RuOCl2 (space group Immm) was studied in HSE06+D3, where its average volume per atom equals 18.0 Å³ per atom.

Rb2BaPdV2O8 (space group P-1) was studied in r2SCAN+rVV10, where its average volume per atom equals 16.1 Å³ per atom.

PtTe6 (space group R-3) was studied in r2SCAN+rVV10, where its average volume per atom equals 28.1 Å³ per atom.

ScRhO3 (space group R3c) was studied in DFT-r2SCAN, where its average volume per atom equals 11.1 Å³ per atom.

YScMg2 (space group R-3m) was studied in DFT-r2SCAN, where its average volume per atom equals 26.4 Å³ per atom.

Pd2SeS3 (space group P21) was studied in DFT-r2SCAN, where its average volume per atom equals 20.9 Å³ per atom.

Ru2OCl6 (space group C2/m) was studied in HSE06+D3, where its average volume per atom equals 20.8 Å³ per atom.

Within DFT-r2SCAN, Sc4GaS3 (space group I4/mmm) is found to have an average volume per atom of 18.6 Å³ per atom.